## freestanding anatase (I41/amd) TiO$_2$ (101) slab with 6 cation layers, 2×1 cell, bare, doped with 1 Zn for Ti and 1 O vacancy per 39 Å² cell, dopants in the middle layers
r2SCAN+rVV10 results
remark: not checked against measurements
avg. effective CN of Zn: 4.9
⟨d$_{bond}$⟩ of Zn: 1.987 Å
average net Bader charge per Zn atom: 1.38 e
minimum Zn–oxygen vacancy separation: 1.99 Å
average change in the vectors between bonded atoms far from any dopant: 0.02 Å